Computed values

At the DFT-r2SCAN level, a Ti-on-C substitution in 4H-SiC (4H, hexagonal C site, q=+1, 1 unpaired e⁻, Ti displaced into a vacancy–interstitial pair-like geometry) shows a Ti displacement from the ideal lattice site of 1.47 angstrom.